First-principles data

In4Se3S, neutral In monovacancy (site 8 of 8) in a sheet, supercell of 32 atoms; r2SCAN meta-GGA (remark: doubtful); electron affinity: 5.93 eV
HgSe, sheet; HSE06 hybrid DFT; electron affinity: 3.81 eV